DFT results

Q: What does r2SCAN+U give for Pt2TiO6 in P42/mnm (temperature: 300)?
A: The lattice thermal conductivity along the c axis at 300 K (BTE, r2SCAN+U) is 36.24 W/m·K.

Task: estimate the r2SCAN+U result for CuAuO2 in No. 14 (temperature: 300).
Answer: lattice thermal conductivity along the c axis at 300 K (BTE, r2SCAN+U) 14.74 W/m·K

Task: estimate the r2SCAN+U result for nickel(IV) oxide in No. 227 (temperature: 300).
Answer: lattice thermal conductivity along the c axis at 300 K (BTE, r2SCAN+U) 96.03 W/m·K

Q: What does r2SCAN+U give for beryllium tungstate in No. 141 (temperature: 300, grain: 20)?
A: The lattice thermal conductivity along the c axis at 300 K (BTE, r2SCAN+U) is 20.18 W/m·K.

Task: estimate the r2SCAN+U+rVV10 result for CuCoO2 delafossite (temperature: 300).
Answer: lattice thermal conductivity along the c axis at 300 K (BTE, r2SCAN+U) 123.74 W/m·K

Q: What does r2SCAN+U give for Cu2MgTiO4 in No. 12 (temperature: 300)?
A: The lattice thermal conductivity along the c axis at 300 K (BTE, r2SCAN+U) is 6.87 W/m·K.

Task: estimate the r2SCAN+U result for Cu2MgHfO4 in Pnnm (temperature: 300).
Answer: lattice thermal conductivity along the c axis at 300 K (BTE, r2SCAN+U) 9.05 W/m·K

Q: What does r2SCAN+U give for BaNiO2 in No. 63 (temperature: 300)?
A: The lattice thermal conductivity along the c axis at 300 K (BTE, r2SCAN+U) is 11.96 W/m·K.

Q: What does r2SCAN+U give for CsCuO2 in No. 63 (temperature: 300)?
A: The lattice thermal conductivity along the c axis at 300 K (BTE, r2SCAN+U) is 11.70 W/m·K.

Task: estimate the r2SCAN+U result for sodium cuprate(III) in No. 63 (temperature: 300).
Answer: lattice thermal conductivity along the c axis at 300 K (BTE, r2SCAN+U) 16.33 W/m·K

Task: estimate the r2SCAN+U result for Li2ZnTiO4 in No. 31 (temperature: 300).
Answer: lattice thermal conductivity along the c axis at 300 K (BTE, r2SCAN+U) 14.20 W/m·K and Δκ_lat/κ_lat on full isotopic enrichment of every element (r2SCAN+U, 300 K) 4.4 %

Q: What does r2SCAN+U give for AlWO4 in No. 12 (temperature: 300)?
A: The lattice thermal conductivity along the c axis at 300 K (BTE, r2SCAN+U) is 27.33 W/m·K.

Q: What does r2SCAN+U give for CuBeCoO3 in No. 160 (temperature: 300)?
A: The lattice thermal conductivity along the c axis at 300 K (BTE, r2SCAN+U) is 72.26 W/m·K.

Task: estimate the r2SCAN+U result for PbCu2O2 in No. 15 (temperature: 300).
Answer: lattice thermal conductivity along the c axis at 300 K (BTE, r2SCAN+U) 2.68 W/m·K

Task: estimate the r2SCAN+U result for Cs3CuO3 in No. 2 (temperature: 300).
Answer: lattice thermal conductivity along the c axis at 300 K (BTE, r2SCAN+U) 0.78 W/m·K

Task: estimate the r2SCAN+U result for vanadium oxyphosphate in No. 5 (temperature: 300).
Answer: lattice thermal conductivity along the c axis at 300 K (BTE, r2SCAN+U) 9.17 W/m·K